Calculated properties

Q: What does RPBE ΔSCF on r2SCAN+rVV10 geometries give for a Cl atom (in Cl3W; bonded to W; one of 3 alike) of the adsorbed product of the step WCl4* → WCl3* + Cl* (earlier: WCl5 dissociates at its bond to Cl) on uncovered (111) face of copper (coverage 1.14 per nm²) (remark: its lab check passed, but had no case like this; the product may have lower forms)?
A: The BE(Cl 2p3/2) relative to the Fermi edge with single-line experimental calibration is 198.75 eV.

Q: What does harmonic transition-state theory on rev-vdW-DF2 give for the breakup of surface-bound Rh(CH2CHCH2)3 into adsorbed Rh(CH2CHCH2)2 and CH2CHCH2 fragments on the (111) face of rhodium already carrying 7.6 CO per square nanometer (1.57 nm² cell) (remark: this method missed its lab check on clean surfaces' barriers; the path may rise further; any barrier to entering the layer is left out; only an estimate, as no saddle converged; may be too fast, as any rise to the separated fragments isn't counted)?
A: The log10 of the reactive sticking coefficient at 300 °C, neglecting site blocking by the layer is 0.0.